First-principles data

one Li atom on free-standing pristine monolayer 1H-WSe2, at 6% biaxial tension by rev-vdW-DF2 on r2SCAN+rVV10 geometries (remark: the same calculation in r2SCAN+rVV10 missed its lab check) => depth of the deepest binding site below the free-atom energy (positive if bound) 1.88 eV, E_TS − E_free atom for penetration through the sheet 0.51 eV
Si4O5N2 on Si(001), Si dangling bond (backed by three Si, a model of the Pb1 centre) with added S near the interface, 1.1 Å into the Si from interface 2 by HSE06 (remark: one site in one model; the passivant also bonds to other atoms; this method missed its lab check) => isotropic S-33 hyperfine coupling constant of the atom with the largest spin density, charge state 0 6.4 MHz
t-phase ZrO2 (P42/nmc) with 12.5% Y (cation-site basis) and 3.12% compensating O vacancies (O-site basis), on a (001) polar-phase template at 0% epitaxial strain, in its own energetically favored orientation, one Zr28Y4O62 quasirandom configuration by HSE06 on r2SCAN+rVV10 geometries (remark: not checked against measurements; the tetragonal cell is distorted, and is tetragonal only on average) => calculated energy band gap (counting any defect levels) 5.5 eV
Si2N2O (Cmc21), silicon-site boron, charge +1, C1 symmetry, local vibrational mode: the 3rd highest of 3, in a phonon gap by r2SCAN => normalized kinetic energy distribution (KED) weight in the mode for a neighboring N atom 1.58 Å away from the defect's B 0.40, normalized kinetic energy distribution (KED) weight in the mode for a neighboring N atom 1.64 Å away from the defect's B 0.19, KE(defect B)/KE(mode) 0.11, normalized kinetic energy distribution (KED) weight in the mode for a neighboring N atom 1.59 Å away from the defect's B 0.10
4H-SiC(0001), with one H on each top Si atom, after replacing 9.2 H per nm² by I, removal of one surface atom as SiI4(g), 0.98 nm² cell by rev-vdW-DF2//r2SCAN+rVV10 (remark: not checked against measurements; a rebuilt layer, which a real surface needn't reach; an upper bound; on the hexagonally stacked one of this polytype's two terraces) => ΔE_rem (minimum over sites found, any ligands supplied by the surface) 1.30 eV
amorphous oxide of In and Zn in the atomic ratio 1:3, O atom (bonded to 1 In and 3 Zn; 3.40 Å from the defect) at an O vacancy with one H 3.2 Å away (charge -1; as H on metal; the missing O was bonded to 4 Zn; the metals nearest to the vacant site are Zn at 1.5 Å, Zn at 1.6 Å, Zn at 2.0 Å, Zn at 2.7 Å and Zn at 3.2 Å) by r2SCAN (remark: not checked against measurements; a learned potential made the glass; it may ionize in a larger cell; metals trap two of the electrons, and in HSE06 such forms are almost never as stable as charge +1; without the cell's charged background, about 0.2 eV higher per unit of positive charge; with the core hole its sign may differ) => initial-state contribution to the O 1s binding energy shift from the average over O atoms in the defect-free film -0.20 eV, O 1s BE shift (initial state only, same atom, defective minus pristine) -0.20 eV
amorphous InGaZnO4 of low density (5.24 g/cm³), O atom (bonded to 2 In, 1 Ga and 1 Zn; 2.67 Å from the defect) at an O vacancy with one H 2.6 Å away (charge -1; as H on metal; the missing O was bonded to 2 In and 2 Zn; the metals nearest to the vacant site are In at 1.6 Å, In at 2.0 Å, Zn at 2.2 Å, Zn at 2.3 Å and Ga at 3.4 Å) by LAK on r2SCAN geometries (remark: such values missed their lab check; a learned potential made the glass; metals trap two of the electrons, and in HSE06 such forms are almost never as stable as charge +1) => NQCC C_Q for ¹⁷O 2.78 MHz
reaction Zr(MeCp)(CH3)* → Zr(CH3)* + (MeCp)* on Al-terminated D023-ZrAl3(110) by optB88-vdW//rev-vdW-DF2 (remark: the same calculation in rev-vdW-DF2 missed its lab check) => activation energy from the adsorbed reactant 2.34 eV
Cl/Al(100) at a coverage of 18.9 atoms/nm², recoil ejection of AlCl2 from the surface, AlCl2 launched as a whole along the outward normal, its Al having 2 bonds to surface Cl and lying 1.30 Å below the outermost atom, 1.27 nm² surface cell, T = 0 K by PBEsol on r2SCAN geometries (remark: the same calculation in r2SCAN missed its lab check on differences between elements' cohesive energies) => ΔE for removal of neutral AlCl2 to infinity (all atoms frozen) 2.41 eV
non-crystalline In–Ga–Zn oxide with [In]:[Ga]:[Zn] = 4:1:1, In atom (bonded to 5 O; 2.89 Å from the defect) at an O vacancy holding two H (charge 0; as two H on metals; the missing O was bonded to 3 In; nearest metals In at 2.1 Å, In at 2.2 Å, In at 2.2 Å, In at 3.0 Å and In at 3.4 Å) by r2SCAN (remark: such values missed their lab check, which had only other elements; a learned potential made the glass) => ¹¹⁵In quadrupole coupling C_Q (eQV_zz/h) -146 MHz, quadrupolar asymmetry parameter η_Q 0.82
isolated slab with 6 metal-atom layers built from bulk ferroelectric Pca21 ZrO2 in the (111) orientation, polar axis along c, 1×2 supercell (92 Å²) with 2 OH⁻ adsorbed on the positive surface and 2 H⁺ on the negative, 1 Si substituting for Zr in the negative surface's outermost cation layer by LDA on r2SCAN+rVV10 geometries (remark: the same calculation in r2SCAN+rVV10 missed its lab check) => segregation energy, E(Si at this site) − E(Si at slab center) -1.064 eV per Si
Ni2Al3 (P-3m1), randomly placed interstitial O atoms, 3.0 per 100 lattice sites, begun near sites of Ni, with those atoms pushed between the sites instead by LDA on PBEsol geometries (remark: not fully relaxed) => change in energy per interstitial if begun instead on the site that a learned potential chose 0.82 eV, change in energy per interstitial if begun instead on the site that a DFT search chose 0.70 eV
ordered Ga0.75Al0.25P (P-43m), aluminum-site tin, ordered phase of the alloy, optimal growth conditions for incorporation, chemical potentials of 0 eV (Sn) and -1.39 eV (Al) relative to their elemental references by r2SCAN with HSE06 band edges (remark: not checked against measurements) => defect formation energy of the +1 charge state for E_F at the valence band edge -0.83 eV, E_form (E_F at midgap) 0.31 eV
isolated h-BN monolayer, one impact of a neutral 50 eV Ar atom, incident at 75° from the normal, on a line that passes 1.75 Å from N at the top and 1.78 Å from B at the top, slab at 0 K, at the moment of the greatest force on the projectile by r2SCAN+rVV10 on r2SCAN geometries (remark: not checked against measurements; one trajectory, not a mean) => potential energy referenced to the undisturbed surface and a distant projectile 2.79 eV
Mg adatom at a close-packed Pt(100) step by RPBE (remark: the same calculation in r2SCAN+rVV10 missed its lab check on barriers) => energy barrier for adatom hops across the upper terrace 0.719 eV, energy barrier for hops parallel to the step, at its lower edge 0.432 eV, energy barrier for an adatom at the upper step edge to hop down to the lower terrace 0.829 eV, Ehrlich–Schwöbel barrier via hopping (saddle-point energy at the step minus that on the terrace) 0.222 eV, step-down diffusion barrier via atomic exchange, relative to the upper-edge site 0.874 eV, additional step-edge barrier for exchange descent, taken as descent saddle energy minus terrace saddle energy 0.266 eV
α-cristobalite SiO2(101) with 4.9 single silanols per nm², band of the Si-O stretch of O bonded to Si and Y (the higher in wavenumber of 2 such; one mode per cell) at the reacting site before the step Y-O-H* + HfCl4 → Y-O-HfCl3* + HCl (earlier: YCp3 binds at O-H and loses Cp as CpH, then H2O replaces the grafted group's Cp with OH, releasing CpH (twice)), 1.6 nm² cell by PBEsol (remark: one OH had gained or lost an atom beforehand, which the equation doesn't show) => average length of the stretching bonds 1.595 angstrom
amorphous In-Ga oxide (In:Ga = 1:5), Ga atom (bonded to 4 O; to 5 O without the defect; 2.13 Å from the defect) at an O vacancy holding two H (charge +2; as one H on metal and a hydroxyl; the missing O was bonded to 3 Ga; nearest metals Ga at 1.8 Å, Ga at 2.1 Å, Ga at 2.1 Å, Ga at 3.1 Å and Ga at 3.6 Å) by r2SCAN (remark: not checked against measurements; a learned potential made the glass; without the cell's charged background, about 0.2 eV higher per unit of positive charge; with the core hole its sign may differ) => initial-state contribution to the Ga 1s binding energy shift from the average over Ga atoms in the defect-free film 0.66 eV, Ga 1s BE shift (initial state only, same atom, defective minus pristine) 0.75 eV
SrO-terminated, hydroxylated and reconstructed tetragonal SrTiO3(001) surface with two-Sr-bridging OH and lattice OH, after uptake of 5.0 HCl per nm², removal of one surface atom as SrCl2(g), cell area 1.21 nm² by HSE06//r2SCAN+rVV10 (remark: not checked against measurements; a rebuilt layer, which a real surface needn't reach; an upper bound) => ΔE_rem (minimum over sites found, any ligands supplied by the surface) 3.35 eV
tetragonal rutile SnO2, tin-site calcium, total magnetic moment 2 μB for q = 0 and 1 μB for q = -1 by r2SCAN (remark: the spin is unsure; a lower electronic state was found; such barriers missed their lab check, and real ones can be far lower) => classical activation energy for electron capture at charge 0, from the CC diagram 1.03 eV, Marcus barrier for electron capture in charge state 0 1.37 eV, classical thermal barrier for hole capture from the 1D configuration-coordinate model, starting charge state -1 0.06 eV, Marcus barrier height for hole trapping at the defect with charge -1 0.06 eV
(0001) face of wurtzite-structure ZnO after hydroxylation, carrying 5.6 OH bridges per nm², Si atom (in SiH2; bonded to 2 H, and to 2 O of the surface) of reacted SiH2I2 (split into SiH2 (on O) and 2 × I (on Zn)), θ = 0.92 nm⁻² by PBEsol ΔSCF on r2SCAN+rVV10 geometries (remark: its lab check passed, but had no case like this; the slab has an unscreened polarization field; the slab's own field lowers the top's lines by roughly 0.2 eV against the substrate's; other products may be lower) => E_B(Si 2p3/2) (adsorbate-free surface E_vac = 0, calibrated to one experimental line) 104.60 eV
Ir(Me-amd)(CO)2 adsorbed on Ir(111) precovered with 6.2 CN per nm², 1.61 nm² cell, Me-amd: N,N'-dimethylacetamidinate by rev-vdW-DF2 (remark: this method missed its lab check on clean surfaces; the layer rearranges into a higher form than its reference, and a lower one may exist; the search may have missed a lower arrangement of the layer) => energy of adsorption (negative = exothermic) -3.73 eV
the aqueous cleavage of the W-O bond of WO2(OH)-OWO2OH (a cluster model of WO3) by NH2OH (by its O), 3 further explicit waters, etchant at 1 mol/L, a path on which the metal first binds the new group by ωB97M-V/C-PCM//B3LYP-D4 (remark: this method missed its lab check; includes the metal's uptake of water; the metal may hold too few waters; forms with a further bridge, which can be much lower, were left out) => free energy of the pre-reaction complex with respect to the isolated reactants at 25 °C -80.2 kJ mol⁻¹, Gibbs free energy difference ΔG at 25 °C of transition state 1 (W-O formation accompanied by H transfer) with respect to the sum of the isolated reactants -77.8 kJ mol⁻¹, Gibbs free energy of the intermediate (bond intact, new non-water ligand on the metal) relative to the separated reactants at 25 °C -111.1 kJ mol⁻¹, ΔG of TS2 vs. separated reactants (W–O cleavage, 25 °C) -65.7 kJ mol⁻¹, G(product complex) − G(separated reactants) at 25 °C -65.9 kJ mol⁻¹
amorphous-phase Ga2O3, Ga atom (bonded to 5 O at 1.88 to 1.92 Å), no defects, quench #5 by r2SCAN (remark: such values missed their lab check; a learned potential made the glass) => quadrupole interaction constant C_Q of the ⁷¹Ga nucleus 13.8 MHz, quadrupolar asymmetry parameter η_Q 0.77
Ag on Ru's site in amorphous Ru72B28, mean over sites by PBEsol on r2SCAN geometries (remark: not checked against measurements; a learned potential made the glass; only 2 sites gave a value; sites were chosen for an easy hop of the host's atom) => activation barrier for a jump into an adjacent vacant Ru site 0.48 eV
the gas-phase ligand exchange RhCl3 + SiH2I2 → RhCl2I + SiH2ClI by PBE0-D3(BJ)//ωB97X-D3(BJ) (remark: not checked against measurements; a ground state's spin is unsure) => Δ‡H at 298 K (singlet PES, referenced to separated reactants) -61.3 kJ mol⁻¹
rock-salt MgO with 2 Ga on Mg sites and 1 Mg vacancy in a 16-formula-unit supercell, lowest-energy configuration found, relaxed to zero stress, space group I4/mmm by PBEsol (remark: not checked against measurements) => lowest zone-center optical phonon frequency of the 31-atom cell without LO-TO splitting 150 1/cm, maximum zone-center optical frequency ω_max for the 31-atom cell excluding LO-TO splitting 601 1/cm
amorphous In-Ga-Zn oxide (In:Ga:Zn = 3:2:1), Zn atom (bonded to 4 O; 3.64 Å from the defect) at interstitial H (charge +1; as a hydroxyl; nearest metals In at 2.6 Å, In at 2.7 Å, In at 2.7 Å, Ga at 2.8 Å and In at 3.0 Å) by r2SCAN (remark: such values missed their lab check; a learned potential made the glass) => QCC C_Q for Zn-67 22.8 MHz, quadrupolar asymmetry parameter η_Q 0.62
H/Ge(100)-(2×1) at 1 ML coverage (one H on each dimerized Ge), band of the rock of CH3 bonded to N (the 2nd highest in wavenumber of 3 such; 3 modes per cell) at the reacting site after the step Ge-H* + Hf(NMe2)4 → Ge-Hf(NMe2)3* + HNMe2, simulation cell of 1.3 nm² by PBEsol (remark: not checked against measurements; the product may have lower forms) => surface-normal component of the infrared intensity per cell 4.2 km/mol
hydroxylated monoclinic HfO2(-111), with 2.3 terminal OH, 2.3 bridging OH and 2.3 H2O per nm², Si atom (in Cl3Si; bonded to 3 Cl, and to 2 O of the surface) of reacted SiCl4 (split into Cl3Si (on Hf and O) and Cl (with no bond to the surface)), coverage 0.76 per nm² by PBEsol ΔSCF on r2SCAN+rVV10 geometries (remark: its lab check passed, but had no case like this; other products may be lower) => E_B(Si 2p3/2) (adsorbate-free surface E_vac = 0, calibrated to one experimental line) 107.21 eV
initially bare Ru(10-10), then modified (added O: 8.7 per nm²), recoil ejection of O from the surface, kick along the outward normal to the O atom, which has 3 O-Ru bonds to the surface and is outermost, 0.92 nm² cell at 0 K, one trajectory after a recoil of 6.022 eV by r2SCAN molecular dynamics => instantaneous restoring force experienced by O at time 6.59 fs 4.55 eV/Å, instantaneous restoring force experienced by O at time 14.89 fs 2.71 eV/Å, instantaneous restoring force experienced by O at time 25.74 fs 1.78 eV/Å, instantaneous restoring force experienced by O at time 39.44 fs 0.95 eV/Å, instantaneous restoring force experienced by O at time 61.82 fs 0.31 eV/Å
non-crystalline In–Ga–Zn oxide with [In]:[Ga]:[Zn] = 1:3:2, O atom (bonded to 1 In, 1 Ga and 2 Zn; 2.86 Å from the defect) at an O vacancy (charge +2; the missing O was bonded to 1 In and 2 Ga; nearest metals In at 2.2 Å, Ga at 2.4 Å, Ga at 2.8 Å, Ga at 2.9 Å and Zn at 3.0 Å) by r2SCAN (remark: such values missed their lab check; a learned potential made the glass) => NQCC C_Q for ¹⁷O -2.35 MHz, quadrupolar asymmetry parameter η_Q 0.68
gas-phase protolysis TaH3Cp2 + CH3C(O)OH → TaH2(CH3C(O)O)Cp2 + H2 by ωB97X-D3(BJ) => Δ‡S at 298 K and 1 bar (singlet PES, referenced to separated reactants) -169.6 J/(mol K), ZPVE term in the enthalpy barrier for the singlet channel with respect to infinitely separated reactants -6.7 kJ mol⁻¹